Simulation summary

At the DFT-r2SCAN level, Y<sub>2</sub>ScZrO [P4/mmm, no. 123] shows an electrons per atom (filled shells, O 2p) of 4.9 and a band centre from the Fermi level (filled shells, O 2p) of -5.81 eV.
According to DFT-r2SCAN, Gd<sub>5</sub>Rh<sub>3</sub> [P6<sub>3</sub>/mcm, no. 193] has an electrons per atom (filled shells, Gd 5d) of 2.0, a band centre from the Fermi level (filled shells, Gd 5d) of -2.13 eV, an electrons per atom (filled shells, Gd 4f) of 7.0, a band centre from the Fermi level (filled shells, Gd 4f) of -5.34 eV, an electrons per atom (filled shells, Rh 4d) of 8.4 and a band centre from the Fermi level (filled shells, Rh 4d) of -2.51 eV.
According to r2SCAN+rVV10, C<sub>12</sub>H<sub>14</sub>CdN<sub>4</sub>O<sub>7</sub>S [Cc, no. 9] has an electrons per atom (filled shells, N 2p) of 2.6, a band centre from the valence band top (filled shells, N 2p) of -6.00 eV, an electrons per atom (filled shells, H 1s) of 0.6, a band centre from the valence band top (filled shells, H 1s) of -5.66 eV, an electrons per atom (filled shells, S 3p) of 4.0 and a band centre from the valence band top (filled shells, S 3p) of -2.56 eV.
At the r2SCAN+rVV10 level, C<sub>5</sub>H<sub>11</sub>NO<sub>5</sub>S [P-1, no. 2] shows an electrons per atom (filled shells, C 2p) of 2.7, a band centre from the valence band top (filled shells, C 2p) of -5.18 eV, an electrons per atom (filled shells, H 1s) of 0.6, a band centre from the valence band top (filled shells, H 1s) of -5.18 eV, an electrons per atom (filled shells, O 2p) of 4.6 and a band centre from the valence band top (filled shells, O 2p) of -3.79 eV.
At the DFT-r2SCAN level, CaNi3Ge2 [P63/mmc] shows an electrons per atom (filled shells, Ni 3d) of 8.9, a band centre from the Fermi level (filled shells, Ni 3d) of -1.98 eV, an electrons per atom (filled shells, Ge 4s) of 1.6, a band centre from the Fermi level (filled shells, Ge 4s) of -9.17 eV, an electrons per atom (filled shells, Ge 4p) of 3.4 and a band centre from the Fermi level (filled shells, Ge 4p) of -3.45 eV.
According to r2SCAN+rVV10, La<sub>7</sub>ReBr<sub>12</sub> [R-3, no. 148] has an electrons per atom (filled shells, La 5d) of 1.8, a band centre from the Fermi level (filled shells, La 5d) of -3.47 eV, an electrons per atom (filled shells, La 4f) of 0.2, a band centre from the Fermi level (filled shells, La 4f) of -2.85 eV, an electrons per atom (filled shells, Re 5d) of 6.0 and a band centre from the Fermi level (filled shells, Re 5d) of -1.92 eV.
According to DFT-r2SCAN, Eu<sub>5</sub>Sn<sub>3</sub>H [I4/mcm, no. 140] has an electrons per atom (filled shells, Sn 5p) of 3.0, a band centre from the Fermi level (filled shells, Sn 5p) of -1.39 eV, an electrons per atom (filled shells, H 1s) of 1.2 and a band centre from the Fermi level (filled shells, H 1s) of -4.19 eV.
At the DFT-r2SCAN level, CaLa<sub>2</sub>Ru<sub>6</sub>P<sub>6</sub> [Immm, no. 71] shows an electrons per atom (filled shells, La 5d) of 2.1, a band centre from the Fermi level (filled shells, La 5d) of -3.13 eV, an electrons per atom (filled shells, La 4f) of 0.2, a band centre from the Fermi level (filled shells, La 4f) of -1.94 eV, an electrons per atom (filled shells, Ru 4d) of 7.4 and a band centre from the Fermi level (filled shells, Ru 4d) of -3.17 eV.
At the r2SCAN+rVV10 level, Y6CoSb2 [P-62m] shows an electrons per atom (filled shells, Sb 5p) of 3.8 and a band centre from the Fermi level (filled shells, Sb 5p) of -3.11 eV.
At the DFT-r2SCAN level, PaIrSn [F-43m] shows an electrons per atom (filled shells, Pa 6d) of 3.3, a band centre from the valence band top (filled shells, Pa 6d) of -2.43 eV, an electrons per atom (filled shells, Pa 5f) of 1.4, a band centre from the valence band top (filled shells, Pa 5f) of -1.57 eV, an electrons per atom (filled shells, Ir 5d) of 7.8 and a band centre from the valence band top (filled shells, Ir 5d) of -2.82 eV.
At the r2SCAN+rVV10 level, TlBa<sub>5</sub>I<sub>5</sub> [C2/m, no. 12] shows an electrons per atom (filled shells, Tl 6s) of 1.7, a band centre from the Fermi level (filled shells, Tl 6s) of -5.89 eV, an electrons per atom (filled shells, Tl 6p) of 4.1, a band centre from the Fermi level (filled shells, Tl 6p) of -0.37 eV, an electrons per atom (filled shells, Ba 5p) of 6.0 and a band centre from the Fermi level (filled shells, Ba 5p) of -14.84 eV.
According to DFT-r2SCAN, AgAu<sub>2</sub>Bi [P4/mmm, no. 123] has an electrons per atom (filled shells, Ag 4d) of 9.9, a band centre from the Fermi level (filled shells, Ag 4d) of -4.75 eV, an electrons per atom (filled shells, Au 5d) of 9.7, a band centre from the Fermi level (filled shells, Au 5d) of -4.40 eV, an electrons per atom (filled shells, Bi 6s) of 1.9 and a band centre from the Fermi level (filled shells, Bi 6s) of -11.07 eV.
According to r2SCAN+U, Ac<sub>3</sub>ZnFe<sub>2</sub>O<sub>9</sub> [P-3m1, no. 164] has an electrons per atom (filled shells, Zn 3d) of 9.9, a band centre from the Fermi level (filled shells, Zn 3d) of -5.56 eV, an electrons per atom (filled shells, Fe 3d) of 5.6, a band centre from the Fermi level (filled shells, Fe 3d) of -6.44 eV, an electrons per atom (filled shells, Ac 6d) of 1.0 and a band centre from the Fermi level (filled shells, Ac 6d) of -3.76 eV.
According to DFT-r2SCAN, D023 TiAl<sub>3</sub> has an electrons per atom (filled shells, Ti 3d) of 3.2, a band centre from the Fermi level (filled shells, Ti 3d) of -1.84 eV, an electrons per atom (filled shells, Al 3p) of 2.2 and a band centre from the Fermi level (filled shells, Al 3p) of -3.95 eV.
At the r2SCAN+rVV10 level, K2NaYCl6 [P21/c] shows an electrons per atom (filled shells, K 3p) of 6.0, a band centre from the valence band top (filled shells, K 3p) of -10.82 eV, an electrons per atom (filled shells, Y 4d) of 1.6, an electrons per atom (filled shells, Cl 3p) of 5.6 and a band centre from the valence band top (filled shells, Cl 3p) of -0.82 eV.
At the DFT-r2SCAN level, Ba<sub>4</sub>SrBi<sub>3</sub>O<sub>12</sub> [C2/m, no. 12] shows an electrons per atom (filled shells, O 2p) of 5.1 and a band centre from the Fermi level (filled shells, O 2p) of -2.57 eV.
According to r2SCAN+rVV10, Sr<sub>6</sub>Bi<sub>2</sub>AsS [P2<sub>1</sub>/c, no. 14] has an electrons per atom (filled shells, As 4p) of 5.0, a band centre from the Fermi level (filled shells, As 4p) of -2.26 eV, an electrons per atom (filled shells, S 3p) of 5.4 and a band centre from the Fermi level (filled shells, S 3p) of -4.34 eV.
At the DFT-r2SCAN level, Ca<sub>4</sub>GaBi [C2/c, no. 15] shows an electrons per atom (filled shells, Ga 4s) of 1.6, a band centre from the Fermi level (filled shells, Ga 4s) of -5.80 eV, an electrons per atom (filled shells, Ga 4p) of 3.6, a band centre from the Fermi level (filled shells, Ga 4p) of -1.18 eV, an electrons per atom (filled shells, Bi 6s) of 1.9 and a band centre from the Fermi level (filled shells, Bi 6s) of -11.06 eV.
At the r2SCAN+U level, GdFeGeO5 [Pbam] shows an electrons per atom (filled shells, Ge 4s) of 0.6, a band centre from the valence band top (filled shells, Ge 4s) of -8.22 eV, an electrons per atom (filled shells, Ge 4p) of 0.9, a band centre from the valence band top (filled shells, Ge 4p) of -5.19 eV, an electrons per atom (filled shells, O 2p) of 5.0 and a band centre from the valence band top (filled shells, O 2p) of -3.24 eV.
According to DFT-r2SCAN, Ag<sub>4</sub>Ga [I4/m, no. 87] has an electrons per atom (filled shells, Ag 4d) of 9.8, a band centre from the Fermi level (filled shells, Ag 4d) of -4.99 eV, an electrons per atom (filled shells, Ga 4s) of 1.5, a band centre from the Fermi level (filled shells, Ga 4s) of -6.29 eV, an electrons per atom (filled shells, Ga 4p) of 2.6 and a band centre from the Fermi level (filled shells, Ga 4p) of -3.28 eV.
According to DFT-r2SCAN, Zr<sub>6</sub>ZnTe<sub>2</sub> [P-62m, no. 189] has an electrons per atom (filled shells, Te 5p) of 4.2 and a band centre from the Fermi level (filled shells, Te 5p) of -5.25 eV.
According to r2SCAN+U+rVV10, Ra<sub>2</sub>VBr<sub>6</sub> [P2<sub>1</sub>/c, no. 14] has an electrons per atom (filled shells, V 3d) of 3.7, a band centre from the valence band top (filled shells, V 3d) of -0.74 eV, an electrons per atom (filled shells, Br 4p) of 5.7 and a band centre from the valence band top (filled shells, Br 4p) of -2.73 eV.
At the DFT-r2SCAN level, SrZn<sub>4</sub> [I4/mmm, no. 139] shows an electrons per atom (filled shells, Zn 3d) of 10 and a band centre from the Fermi level (filled shells, Zn 3d) of -7.36 eV.
At the r2SCAN+rVV10 level, C<sub>11</sub>H<sub>15</sub>BINO<sub>4</sub> [P2<sub>1</sub>, no. 4] shows an electrons per atom (filled shells, C 2p) of 2.8, a band centre from the valence band top (filled shells, C 2p) of -4.76 eV, an electrons per atom (filled shells, H 1s) of 0.6, a band centre from the valence band top (filled shells, H 1s) of -5.84 eV, an electrons per atom (filled shells, B 2p) of 1.3 and a band centre from the valence band top (filled shells, B 2p) of -4.68 eV.
According to r2SCAN+rVV10, Sr5Ga2Bi6 [Pbam] has an electrons per atom (filled shells, Ga 4s) of 1.3, a band centre from the Fermi level (filled shells, Ga 4s) of -6.47 eV, an electrons per atom (filled shells, Ga 4p) of 2.1, an electrons per atom (filled shells, Bi 6s) of 1.8, a band centre from the Fermi level (filled shells, Bi 6s) of -10.76 eV and an electrons per atom (filled shells, Bi 6p) of 4.2.
At the DFT-r2SCAN level, Er<sub>4</sub>Ir<sub>7</sub>Ge<sub>6</sub> [Im-3m, no. 229] shows an electrons per atom (filled shells, Ge 4p) of 2.9 and a band centre from the Fermi level (filled shells, Ge 4p) of -3.84 eV.
At the DFT-r2SCAN level, RaSrAmSbO<sub>6</sub> [P-1, no. 2] shows an electrons per atom (filled shells, Am 6d) of 1.4, a band centre from the valence band top (filled shells, Am 6d) of -4.78 eV, an electrons per atom (filled shells, Am 5f) of 6.3, a band centre from the valence band top (filled shells, Am 5f) of -0.89 eV, an electrons per atom (filled shells, Sb 5s) of 0.7 and a band centre from the valence band top (filled shells, Sb 5s) of -9.50 eV.
At the DFT-r2SCAN level, Nd<sub>3</sub>TaO<sub>7</sub> [Cmcm, no. 63] shows an electrons per atom (filled shells, Nd 5d) of 1.2, a band centre from the valence band top (filled shells, Nd 5d) of -2.33 eV, an electrons per atom (filled shells, Ta 5d) of 2.3, a band centre from the valence band top (filled shells, Ta 5d) of -3.74 eV, an electrons per atom (filled shells, O 2p) of 4.9 and a band centre from the valence band top (filled shells, O 2p) of -1.92 eV.
At the r2SCAN+U level, NiSn<sub>3</sub>F<sub>9</sub> [Cc, no. 9] shows an electrons per atom (filled shells, Ni 3d) of 8.1, a band centre from the valence band top (filled shells, Ni 3d) of -3.36 eV, an electrons per atom (filled shells, Sn 5s) of 1.6, a band centre from the valence band top (filled shells, Sn 5s) of -3.79 eV, an electrons per atom (filled shells, Sn 5p) of 0.8 and a band centre from the valence band top (filled shells, Sn 5p) of -4.27 eV.
According to r2SCAN+rVV10, C<sub>18</sub>H<sub>8</sub>CuF<sub>4</sub>N<sub>2</sub>O<sub>4</sub> [P-1, no. 2] has an electrons per atom (filled shells, C 2p) of 2.5, a band centre from the valence band top (filled shells, C 2p) of -5.67 eV, an electrons per atom (filled shells, O 2p) of 4.7, a band centre from the valence band top (filled shells, O 2p) of -3.57 eV, an electrons per atom (filled shells, F 2p) of 5.2 and a band centre from the valence band top (filled shells, F 2p) of -6.74 eV.
At the r2SCAN+rVV10 level, Ba<sub>2</sub>MnS<sub>4</sub> [I4/mmm, no. 139] shows an electrons per atom (filled shells, Ba 5p) of 6.0, a band centre from the Fermi level (filled shells, Ba 5p) of -11.82 eV, an electrons per atom (filled shells, Mn 3d) of 5.3, a band centre from the Fermi level (filled shells, Mn 3d) of -3.17 eV, an electrons per atom (filled shells, S 3p) of 5.0 and a band centre from the Fermi level (filled shells, S 3p) of -1.90 eV.
According to DFT-r2SCAN, Ce5P4S [Immm] has an electrons per atom (filled shells, Ce 5d) of 2.0, an electrons per atom (filled shells, Ce 4f) of 1.2, a band centre from the Fermi level (filled shells, Ce 4f) of -0.41 eV, an electrons per atom (filled shells, P 3p) of 3.8, a band centre from the Fermi level (filled shells, P 3p) of -2.42 eV and an electrons per atom (filled shells, S 3p) of 4.6.